DFT results

Compound  Symmetry  Functional  Remark  Calculated optical gap by G0W0 and the Bethe-Salpeter equation [eV]
LiZnSb  F-43m  G0W0 with the Wannier-Mott model (from r2SCAN)  estimated for the indirect exciton, with the direct one at 1.63 eV, and with the binding by the Wannier-Mott model  1.54